Calculated properties

formula; case; functional; remark; change in transition-state energy from the clean surface, with both energies relative to the gas [eV]
the reaction RhCp(CO)2* → Rh(CO)2* + (Cp)* on Rh(111) precovered with 5.7 CO per nm²; 1.57 nm² cell; r2SCAN+rVV10//rev-vdW-DF2; "the same calculation in rev-vdW-DF2 missed its lab check on clean surfaces' barriers; DFT didn't follow the whole path; the slab's lower magnetic state isn't used; the clean surface's value is doubtful"; 0.00